Calculated properties

1. PbNi2O3 (Cmmm), P = 4 GPa: DFT-LDA net spin moment 0.08 Bohr magnetons per atom
2. chalcopyrite AgAlTe2, [100] axis strained uniaxially by +1.5%: DFT-LDA unit-cell edge length c 11.95 Å, ρ 5.575 g/cc, avg. NN distance rNN 2.639 Å, minimum distance from Ag to its nearest neighbors 2.714 Å, distance from Ag to its farthest first-shell neighbor 2.716 Å, mean strain normal to the load axis -0.600 % [observed: unstrained AgAlTe2 (chalcopyrite, I-42d): a = 6.29, c = 11.83 Å]
3. Ta4RuAl11 (C222): DFT-LDA density of states N(E) averaged over approximately EF ± 0.4 eV 0.411 states/eV per atom
4. wurtzite GaP (P6_3mc): PET-OMAD-S (machine-learned potential) B0 77 GPa [observed: GaP (F-43m): bulk modulus = 89.8 GPa (adiabatic, ultrasonic)]